DFT results

| Crystal | Case | Theory | Remark | Result |
|---|---|---|---|---|
| acetylacetone (enol) adsorbed on GaN(0001), with NH2 on three in four of the top Ga atoms and NH3 on the rest | molecular adsorbate, areal density 0.95 nm⁻² | r2SCAN+rVV10 | the slab has an unscreened polarization field | minimum nonbonded O(ads)···H(surf) distance 2.57 Å |
| Si(nPr)(OMe)3 adsorbed on amorphous SiO2 with 4.1 Si-CH3 per nm² | molecular adsorbate, areal density 0.69 nm⁻² | r2SCAN+rVV10 | one small patch, and a learned potential made the glass | minimum nonbonded O(ads)···H(surf) distance 2.36 Å |
| SiMe3(OEt) adsorbed on Si0.5Ge0.5(100)-(2×1), with one H on each dimer atom | coverage 0.82 per nm², intact | r2SCAN+rVV10 | one random arrangement of the alloy | minimum nonbonded O(ads)···H(surf) distance 2.59 Å |
| O2 adsorbed on diamond(100)-(2×1), with one H on each dimer atom | coverage 0.99 per nm², intact | r2SCAN+rVV10 | - | minimum nonbonded O(ads)···H(surf) distance 2.72 Å; largest Δd(O-O) on adsorption 0.002 Å |
| SiMe3(OEt) adsorbed on Si(100)-(2×1), with one H on each dimer atom | molecular adsorbate, areal density 0.85 nm⁻² | r2SCAN+rVV10 | - | minimum nonbonded O(ads)···H(surf) distance 2.64 Å |
| Cr(CO)₆ adsorbed on a β-Si₃N₄(0001) surface terminated with 6.0 NH₂ nm⁻² and 6.0 NH nm⁻² | molecular adsorbate, areal density 0.67 nm⁻² | r2SCAN+rVV10 | - | minimum nonbonded O(ads)···H(surf) distance 2.52 Å |
| RuCpEt(CO)2 adsorbed on TiN(111), with a full layer of NH in the places of the next N | coverage 1.08 per nm², intact | r2SCAN+rVV10 | an idealized termination | minimum nonbonded O(ads)···H(surf) distance 2.35 Å |
| acetic acid adsorbed on 4H-SiC(0001), with one H on each top Si atom | coverage 1.02 per nm², intact | r2SCAN+rVV10 | - | minimum nonbonded O(ads)···H(surf) distance 2.76 Å; maximum change in C–H bond length upon adsorption 0.006 Å; maximum change in C–O bond length upon adsorption 0.002 Å; maximum change in O–H bond length upon adsorption 0.001 Å |